First-principles data

According to PBEsol, Ir$_{8}$Pt(1 0 1) [I4/mmm, tetragonal] (10.4 Å film) has a density of states within about 0.2 eV of the Fermi level of 1.189 states/eV per atom.
At the PBEsol level, the (100) surface of FeHgO [C2/m] (4.3 Å film) (remark: doubtful) shows a density of states within about 0.2 eV of the Fermi level of 0.626 states/eV per atom.
According to HISS, Mo$_{5}$Ir$_{4}$Ni(1 0 1) [P4/mmm, tetragonal] (10.8 Å film) has a density of states within about 0.2 eV of the Fermi level of 0.557 states/eV per atom.
At the HSE06 level, the (100) surface of Co2NiAl [I-4m2] (7.3 Å film) shows a density of states within about 0.2 eV of the Fermi level of 0.203 states/eV per atom, a spin polarisation near the Fermi level of 12.67 % and a largest spin moment on one atom of 2.215 μB.
At the optB86b-vdW level, Mg6In2N [Fm-3m] shows a density of states within about 0.2 eV of the Fermi level of 0.452 states/eV per atom.
At the PBEsol level, a (0001) film of Ir$_{4}$Co (about 11 Å thick ({111} on the underlying cubic axes), with Ru for the outermost Ir) shows a density of states within about 0.2 eV of the Fermi level of 1.343 states/eV per atom, a spin polarisation near the Fermi level of -6.25 % and a largest spin moment on one atom of 1.494 μB.
According to HSE06, Zr$_{2}$AuAg(1 1 0) [P4mm, tetragonal] (4.9 Å film) has a density of states within about 0.2 eV of the Fermi level of 0.808 states/eV per atom.
At the vdW-DF2 level, the (10$\bar{1}$1) surface of diplutonium trioxide (Pu$_{2}$O$_{3}$) [P$\bar{3}$m1, trigonal] (8.5 Å film) (remark: doubtful) shows a density of states within about 0.2 eV of the Fermi level of 1.328 states/eV per atom and a spin polarisation near the Fermi level of 89.34 %.